First-principles data

Compound, Space group, Case, Functional, Remark, Result
bare Si(001) slab with 2×1 surface periodicity, -, "reaction Al(CH3)3(g) → Al(CH3)2* + CH3* (dissociative adsorption; the two halves go to neighbouring atoms of two dimers in one row) at whichever two nearby dimer atoms give the lowest path (bare Si and bare Si), 2.36 nm² cell", rev-vdW-DF2//r2SCAN+rVV10, "not checked against measurements; a state with two lone dangling bonds may have a lower, spin-polarized form", relative energy of the product (non-interacting reactants taken as zero) -2.17 eV
gaseous Hf(N(CH3)2)3(OOH), -, -, ωB97X-D3(BJ), -, electric dipole magnitude 1.88 D
elementary step SiH2Cl2* → SiH2Cl* + Cl* on NiSi2(111) (Si termination) with CO pre-adsorbed at 7.8 per nm², -, 1.15 nm² cell, harmonic transition-state theory on optB88-vdW//rev-vdW-DF2, "the same calculation in rev-vdW-DF2 missed its lab check on clean surfaces' barriers; the surface itself rearranges; the layer rearranges into a lower form than its reference; an adsorbed state may be short-lived; the layer has a lower arrangement that the search missed; counts from the reactant's rearranged layer; the top may be too high, as its layer is in a higher form than the reactant's; the layer is metastable", log10 k_fwd (s⁻¹) at 200 °C 4.9; log10 k_fwd (s⁻¹) at 300 °C 6.1; log10 k_fwd (s⁻¹) at 400 °C 7.0
second intermediate in the aqueous oxidation of the Ge-Ge bond of Ge(OH)2F-GeH3 (a cluster model of germanium) by peracetic acid, -, "3 further explicit waters, etchant at 1 mol/L, multistep oxidation; at this point: adduct", B3LYP-D4/C-PCM, -, r(Ge–Ge_leaving) 2.453 Å
cobalt, No. 194, "in tension along [10-10], other stresses relaxed", RPBE, past the first instability in PBEsol, tensile Cauchy stress σ at a strain of 27.5% 24.1 GPa
"HfO2 in the polar orthorhombic Pca2₁ phase with Y on 12.5% of the cation sublattice, layered by filling adjacent cation planes ⊥ b in turn, and charge-compensating vacancies on 3.12% of O sites", -, "stress-free, Hf28Y4O62 cell, single domain, axis 1 the long one and 3 along the polarization as counted from fluorite", r2SCAN+rVV10, not checked against measurements, "piezoelectric strain coefficient d33 -1.7 pm/V; piezoelectric strain coefficient d31 -1.3 pm/V; piezoelectric strain coefficient d32 -2.2 pm/V; piezoelectric strain coefficient d15 0.1 pm/V; piezoelectric strain coefficient d24 6.6 pm/V; d33,f piezo coefficient of a clamped thin film (c-axis direction) -2.77 pm/V"
the gas-phase reaction Ti(OMe)3(SMe) → Ti(OMe)3 + SMe, -, -, a collision-limit estimate on PBE0-D3(BJ), not checked against measurements, "maximum possible log10 k∞ at 200 °C, k∞ in s⁻¹ -11.3; maximum possible log10 k∞ at 300 °C, k∞ in s⁻¹ -5.9; maximum possible log10 k∞ at 400 °C, k∞ in s⁻¹ -2.2"
P21/c ZrO2 with 3.12% of the cations replaced by Ga and 3.12% by V, -, "stress-free, one quasi-random Zr30GaVO64 cell", r2SCAN+rVV10, -, mean static dielectric constant at fixed strain 20.7; lowest eigenvalue of the clamped static dielectric tensor 16.9; intermediate principal component of the static permittivity tensor (clamped) 21.7; maximum principal value of the clamped static dielectric tensor (constant strain) 23.6
"H2O2/NH3 oxidation of the Si-Si bond in SiH(OSiH3)(SiH3)-SiH3, a cluster model of the native oxide on silicon, in water", -, "3 further explicit waters, etchant at 1 mol/L, its parts already together, multistep oxidation", ωB97M-V/SMD//B3LYP-D4, this method missed its lab check, ΔG‡ at 25 °C (maximum rise in G from the reactants or any prior minimum) 48.5 kJ/mol; log10 of the pseudo-first-order Eyring rate constant per bond in s⁻¹ at 25 °C and 1 mol/L preassociated etchant 4.3
amorphous form of Ga2O3, -, "Ga atom (neighbours O at 1.89, 1.92, 2.09 and 2.09 Å; nearest metal Ga at 3.05 Å; 1.76 Å from the defect) with the most spin in its sphere at an O vacancy with one H 2.5 Å away (charge 0; as H on metal; the missing O was bonded to 3 Ga; the metals nearest to the vacant site are Ga at 1.8 Å, Ga at 1.8 Å, Ga at 2.5 Å, Ga at 3.1 Å and Ga at 3.4 Å)", HSE06 on r2SCAN geometries, a learned potential made the glass; this form is never the stable one in HSE06, s-projected atomic spin population (PAW sphere) 0.141 electrons; p contribution to the atom's net spin in its projector augmented-wave (PAW) sphere 0.096 electrons; d-orbital spin population in the atom's PAW sphere 0.007 electrons
a Ga vacancy with added 3 H near the interface of Al2SiO5 on GaN(0001), -, "3.5 Å into the GaN from interface 1, the Ga face, (0001), of GaN against Al2SiO5", r²SCAN, one site in one model; the defect moves or rebonds away from this site; includes a wider rearrangement of the stack; not checked against measurements, binding energy (positive if bound) relative to 3 separate atoms of interstitial H 5.1 Å into the GaN (Fermi level at mid-gap of GaN) 9.74 eV
gas-phase ligand exchange SnCl2 + SiH3N(CH3)2 → Sn(N(CH3)2)Cl + SiH3Cl, -, -, collision-limit rate theory on PW6B95-D3(BJ)//ωB97X-D3(BJ), "not checked against measurements; no saddle was found, and the real rate may be far lower", "upper limit to log₁₀ k at 100 °C (high-pressure limit, k in cm³ molecule⁻¹ s⁻¹) -15.0; upper limit to log₁₀ k at 200 °C (high-pressure limit, k in cm³ molecule⁻¹ s⁻¹) -14.0; upper limit to log₁₀ k at 300 °C (high-pressure limit, k in cm³ molecule⁻¹ s⁻¹) -13.3; upper limit to log₁₀ k at 400 °C (high-pressure limit, k in cm³ molecule⁻¹ s⁻¹) -12.8"
displacement of 3 H2O from aqueous [Ga(H2O)6]³⁺ by one C6H18N4 to form [Ga(C6H19N4)(OH)(H2O)2]³⁺, -, "ligand, in any protonation state: triethylenetetramine", PBE0-D3(BJ)/SMD//B3LYP-D4 with no outer waters, the same calculation in ωB97M-V/SMD missed its lab check; the method's mean absolute error on like measurements is 10.0 log units, log stability constant (log₁₀ K) at 25 °C 38.3
titanium disilicide, No. 63, "Co diffusing by the vacancy mechanism, on Si's site, paired with a vacancy of Si, axes a < c < b, rich limits set by the pure elements or spontaneous vacancies, ignoring other compounds", PBEsol on r2SCAN geometries, the same calculation in r2SCAN missed its lab check; diffusion in real samples may be far faster, Q with thermal equilibrium vacancies (Ti-rich limit) 1.57 eV; Q with thermal equilibrium vacancies (Si-rich limit) 2.58 eV
"first transition structure for scission of the Mo-O bond of MoO2(OH)-OMoO2OH, a molecular model of MoO3, by the F⁻ ion in water", -, "1 further explicit water, etchant at 1 mol/L, a path on which the metal first binds the new group; at this point: Mo-F forms and H transfer", B3LYP-D4/C-PCM, -, Mo–O distance to the leaving group 1.869 Å; modulus of the imaginary frequency ωi 131 1/cm; Mo···F distance for the bond being formed 2.412 Å; entering group–reaction centre–leaving group angle 79 °
the aqueous equilibrium [CeF(H2O)7]³⁺ + F⁻ ⇌ [CeF2(H2O)7]²⁺, -, -, ωB97M-V/C-PCM//B3LYP-D4 with no outer waters, the same calculation in ωB97M-V/SMD missed its lab check, log stability constant (log₁₀ K) at 25 °C 33.1
uncovered (0001) face of ruthenium, -, "O atom (bonded to C and Si) of intact adsorbed (3-aminopropyl)triethoxysilane, coverage 0.63 per nm²", r2SCAN ΔSCF on r2SCAN+rVV10 geometries, "its lab check passed, but had no case like this; the hole is probably overscreened in this small cell; a charge-transfer final state, so the main line may lie higher", "O 1s core-level binding energy (CLBE, Fermi-level reference, aligned to one measured peak) 533.36 eV"
initially bare Si0.5Ge0.5(100)-p(2×2) with buckled dimers after adsorption of 19.6 O per nm², -, "reaction H2O(g) → O(surface) + H2(g), 1.23 nm² cell", rev-vdW-DF2//r2SCAN+rVV10, "r2SCAN+rVV10 missed its lab check on metals; a rebuilt layer, which a real surface needn't reach; one random arrangement of the alloy", "coverage-averaged reaction energy, 0 → this coverage -1.48 eV"
H interstitial in amorphous Sn-Zn-O (Sn:Zn = 1:2), -, 154-atom sample no. 5, HSE06 (relaxed in HSE06) + transition-state theory with r2SCAN prefactors, "a learned potential made the glass; the activation energy is too high, to judge by measurements on In-Ga-Zn oxides", "effective activation energy of defect diffusion, charge state +1, 100 to 400 °C 1.05 eV; log10 of the pre-exponential factor of the diffusion coefficient in cm²/s, q = +1, from 100 to 400 °C -1.4"
bare InSb(110) surface, -, "reaction Ga(CH3)3(g) → Ga(CH3)2* + CH3* (dissociative adsorption; Ga(CH3)2 goes to the Sb atom and CH3 to the In atom) at two bonded surface atoms (bare In and bare Sb), 1.80 nm² cell", HSE06-D3(BJ)//r2SCAN+rVV10, r2SCAN+rVV10 missed its lab check on barriers, activation energy from the adsorbed state 0.26 eV; TS energy vs. separated reactants -0.54 eV; backward reaction barrier 0.61 eV; overall energy barrier (largest rise from any state to a later one) 0.26 eV
clean Si(001)-2×1 capped by two atomic layers of Ge, -, "neutral N atom on Si's site, 2.36 nm² cell", HSE06-D3(BJ)//r2SCAN+rVV10, r2SCAN+rVV10 missed its lab check; includes a rearrangement of the surface; the dopant has lost some of that site's bonds, "E(layer 3, between dimer rows) − E(layer 9) 0.14 eV"
AlN(10-10) slab with a single H adsorbed on every top-layer N and a single OH on every top-layer Al, -, "band of the O-H stretch of weakly hydrogen-bonded OH bonded to Al (one mode per cell) at the reacting site after the step O-H* + SiMe3(NMe2) → O-SiMe3* + HNMe2, 0.9 nm² cell", PBEsol, "not checked against measurements; the product may have lower forms; rough, from few k-points", IR intensity per cell summed over both in-plane directions 180 km/mol
silver, No. 225, substitutional Si (SiAg), r²SCAN, -, net Bader charge of silicon 0.00 e; μ(Si) 0 Bohr magnetons; d_min(Si-Ag) 2.87 Å
SiH4 adsorbed on Si-terminated Mo3Si(110) precovered with 5.9 I per nm², -, 1.35 nm² cell, r2SCAN+rVV10//rev-vdW-DF2, the same calculation in rev-vdW-DF2 missed its lab check on clean surfaces, binding energy to the surface (negative if bound) -0.17 eV
"amorphous Si28B6P4O75 (BPSG, 3 B : 2 P : 14 Si)", -, "reaction P=O + H2 → P(H)-OH of one molecule with one P=O bond, at one 1.45 Å bond picked as typical, with the attacked P bonded to O at 1.45, O at 1.56, O at 1.56 and O at 1.58 Å, and the double bond's O to 1 P", r2SCAN+rVV10, "barely checked against measurements; the glass is a bond-switching model; probably about 0.2 eV too low, to judge by coupled cluster on molecules", E(TS) − E(free molecule) − E(empty glass) 2.15 eV; transition-state energy above the molecule's lowest state beside the bond 1.88 eV
β-Si3N4(0001) covered with NH2 (6.0 nm⁻²) and NH (6.0 nm⁻²), -, "band of the rock of CH3 bonded to N (mixed with the antisymmetric N-C stretch of CH3 bonded to N; the 2nd highest in wavenumber of 3 such; 2 modes per cell) at the reacting site after the step N-H* + HfCp(NMe2)3 → N-Hf(C5H5)(NMe2)2* + HNMe2, 1.5 nm² cell", rev-vdW-DF2, not checked against measurements; the product may have lower forms, infrared intensity per cell for polarization perpendicular to the surface 3.7 km/mol
(001)-oriented polar orthorhombic Hf0.5Zr0.5O2 (space group Pca2_1) between short-circuited (110)-oriented molybdenum electrodes, -, "8 cation planes thick, ordered alloy, bcc Mo strained to fit the film, abrupt single-domain model, polarization counted from cubic fluorite, with Ta in place of all the outermost cations and 1/2 O added for each outermost cation at its top interface, polarized toward the top interface", LDA on r2SCAN+rVV10 geometries, not checked against measurements, n-type Schottky barrier shift at the top interface with respect to the stoichiometric case -0.09 eV
adsorbate-free wurtzite-structure ZnO(10-10), -, "ordered monolayer of the carboxylic acid C7HF5O2 (R-COOH → RCOO* + H*, R = pentafluorophenyl, H* on a surface anion), 3.98 molecules per nm², 2 per cell", rev-vdW-DF2, not checked against measurements, monolayer formation energy per molecule from the uncoated substrate and the vapor (negative values favorable) -2.52 eV; area-normalised energy of reaction between the uncoated substrate and the vapour (negative when exothermic) -10.0 eV/nm²
"aqueous HF/H3O⁺ cleavage of the Ge–Ge bond in GeH(OH)2–GeH3, a cluster model for germanium", -, "3 further explicit waters, etchant at 1 mol/L, its parts already together, associative path", LC-ωPBE-D3(BJ)/SMD//B3LYP-D4, this method missed its lab check, "relative Gibbs energy of the pre-reactive complex (25 °C, separated reactants as zero) 9.5 kJ/mol; Gibbs energy change from the separated reactants to the first intermediate (adduct) at 25 °C 72.8 kJ/mol; Gibbs free energy of TS2 (Ge–Ge bond cleavage) relative to the separated reactants at 25 °C 176.8 kJ/mol; ΔG of the second intermediate vs. separated reactants (bond broken, new group bound to the center, 25 °C) 169.9 kJ/mol; ΔG(separated reactants → TS3) at 25 °C with 2 H transfers in TS3 163.8 kJ/mol; G(product complex) − G(separated reactants) at 25 °C 7.5 kJ/mol"
"transition state 2 in the aqueous-phase scission of the Si-O bond of Si(OSiH3)(OH)F-OSiH3, a cluster model of SiO2, by the OH⁻ anion accompanied by N(CH3)4⁺", -, "3 further explicit waters, etchant at 1 mol/L, its parts already together, associative path; at this point: Si-O breaks", B3LYP-D4/C-PCM, -, Si–O distance to the leaving group 2.384 Å; modulus of the imaginary frequency ωi 153 1/cm
tantalum nitride, No. 187, substitutional Au on the Ta site (AuTa), RPBE on r2SCAN geometries, not checked against measurements, solution energy of Au relative to bulk Au and bulk Ta 5.37 eV
cubic BN (F-43m) with Sn on 6.25% of the B sites (5.3×10²¹ cm⁻³), -, "periodic array of neutral dopants, at the undoped r2SCAN lattice, no spin-orbit coupling", HSE06 on r2SCAN geometries, this method missed its lab check, calculated doping-induced band gap change between the host-like band edges -0.471 eV